| crystal | system | method | remark | result |
|---|---|---|---|---|
| CF2 adsorbed on bare W(110) | coverage 0.88 per nm², reacted: split into CF (on W) and F (on W), 1 C-F bond opened | r2SCAN+rVV10 | this method missed its lab check; other products may be lower | adsorption energy of the reacted state relative to the gas-phase molecule (negative if exothermic) -5.37 eV |
| amorphous In-Ga oxide (In:Ga = 3:1) | O atom (bonded to 4 In at 2.09 to 2.32 Å), defect-free, quenched sample 4 | LAK on r2SCAN geometries | such values missed their lab check; a learned potential made the glass | ¹⁷O C_Q 3.16 MHz |